DFT results

compound; symmetry; case; theory; remark; result
LuLiSTe; #156; substitutional I on the Te site (I_{Te}), on 1 of 9 sublattice sites; SCAN+rVV10; doubtful: the moment doesn't fit the electron count, so bands are partly filled on this k-mesh; "total spin magnetic moment of the cell 0.759 μB; largest single-site spin moment (m_max) 0.047 μB"
Sn4PtS2Se8; P3m1; neutral Se vacancy (site 7 of 8), 45-atom cell; vdW-DF2; -; "total spin magnetic moment of the cell 0.000 μB; largest single-site spin moment (m_max) 0.001 μB"
Ag2HgGeS2Se2; C2; Ga substituting for Hg, 1 in 4; HSE06; doubtful; "total spin magnetic moment of the cell 0.500 μB; largest single-site spin moment (m_max) 0.059 μB"
InGa6P7; P1; neutral Ga vacancy (site 2 of 3), 28-atom cell; r2SCAN+D4; doubtful: the moment doesn't fit the electron count, so bands are partly filled on this k-mesh; "total spin magnetic moment of the cell 1.665 μB; largest single-site spin moment (m_max) 0.383 μB"
WMnCu6Se8; #115; neutral Se self-interstitial (Se_{i}), 32 atoms/cell; vdW-DF2; -; "total spin magnetic moment of the cell 5.999 μB; largest single-site spin moment (m_max) 3.299 μB"
GaZn2LiSe4; #121; substitutional Ti on the Ga site (Ti_{Ga}), on 1 of 4 sublattice sites; r2SCAN; -; "total spin magnetic moment of the cell 1 μB; largest single-site spin moment (m_max) 0.864 μB"
MoZrO4; #141; substitutional Ti on the Zr site (Ti_{Zr}), on 1 of 4 sublattice sites; r2SCAN+rVV10; -; "total spin magnetic moment of the cell 8 μB; largest single-site spin moment (m_max) 1.414 μB"
ZnCdMg2S4; #121; substitutional Sb on the Cd site (Sb_{Cd}), on 1 of 5 sublattice sites; PBEsol; -; "total spin magnetic moment of the cell 1 μB; largest single-site spin moment (m_max) 0.276 μB"
CdCu2SiS2Se2; #5; substitutional Bi on the Cd site (Bi_{Cd}), on 1 of 4 sublattice sites; PBEsol; doubtful; "total spin magnetic moment of the cell 0.222 μB; largest single-site spin moment (m_max) 0.057 μB"
ZnCs2Si; #63; neutral missing Cs atom (v_{Cs}), 32 atoms/cell; HSE06; doubtful; total spin magnetic moment of the cell 1 μB
C; P6/mmm; B substituting for C, 1 in 36; MS-PBEl; doubtful; "total spin magnetic moment of the cell 0.200 μB; largest single-site spin moment (m_max) 0.014 μB"
SnNiCu2O4; #10; neutral missing Ni atom (v_{Ni}), 32 atoms/cell; PBEsol; -; "total spin magnetic moment of the cell 4 μB; largest single-site spin moment (m_max) 1.466 μB"